* FeNi6Ga (P4/mmm): r2SCAN calculated band gap 0.00 eV
* LiNbWO6 (P-421m), (100) facet, slab thickness = 7.0 Å: HSE06 calculated band gap 4.26 eV
* Nb2AuC (R3m), (11-20) surface, 4.7 Å film: r2SCAN calculated band gap 0.00 eV
* RuRh2 (P-3m1): MS-PBEl calculated band gap 0.00 eV
* IrRh (Pmmn), (110) facet, slab thickness = 6.6 Å: HSE06 calculated band gap 0.00 eV
* Ca2Sc2AlSe6 (C2/m): PBEsol calculated band gap 0.00 eV
* MnFe2PdNi2, (110) film, about 7 Å thick (on the ordered crystal's own axes), with Pt for the outermost Mn: LDA calculated band gap 0.00 eV
* AgAuCuSn (P21/m): r2SCAN calculated band gap 0.00 eV
* PdPtNi2Si2 (P21/m): N12 calculated band gap 0.00 eV
* PbSn2ZnSe4 (P1): HSE06 calculated band gap 0.92 eV
* CaMgAuIn, (110)-oriented film, roughly 12 angstroms thick, using the ordered phase's crystallographic axes, outermost indium atoms replaced by aluminum: HSE06 calculated band gap 0.00 eV
* BaSc2S3 (P-3m1), (11-20) facet, slab thickness = 3.8 Å: vdW-DF3-opt2 calculated band gap 0.00 eV